Ag2ScY [P4/mmm] | DFT (PBEsol) | DOS within ~0.2 eV of E_F: 0.764 states/eV per atom | average Fermi velocity: 4.033 10⁵ m/s | direction-averaged ω_p: 4.457 eV | free-carrier plasma energy in the ab plane: 4.747 eV | Drude ħω_p (c-axis component): 3.810 eV | product of resistivity and electron mean free path, averaged over directions: 12.51 10⁻¹⁶ Ω m²
AlMn4Nb [F-43m] | DFT (r2SCAN) | calculated bandgap energy: 0.00 eV
AgSnSb [F-43m] | DFT (PBEsol) (remark: doubtful) | frequency of the lowest Γ-point optical mode (negative values denote imaginary frequencies): 72.22 1/cm
Au4V [I4/mmm], (001) in-plane biaxial strain of +3% | DFT (PBEsol) | calculated bandgap energy: 0.00 eV
RhSrO3 [Imma] | r2SCAN+D3(BJ)-ATM | DOS within ~0.2 eV of E_F: 0.432 states/eV per atom | spin polarization ratio near the Fermi energy: -93.69 % | maximum local spin moment: 0.552 μ_B
Na2BeGeSe4 [I-4] | DFT (r2SCAN) | unit cell dimension a: 6.563 Å | cell length c: 8.982 Å | density: 3.807 g/cm³ | mean nearest-neighbour distance: 2.421 Å | average bond length from Se to its 2 closest atoms: 2.303 Å
ZnCs2F5 [P4/mmm], (001) in-plane biaxial strain of +1% | DFT (PBEsol) | mean atomic volume: 21.3 Å3/atom
MgCdGe2Bi3As [P1] | hybrid DFT (HSE06) (remark: doubtful: it includes the strain energy of another functional's geometry) | heat of formation: 0.01 eV/atom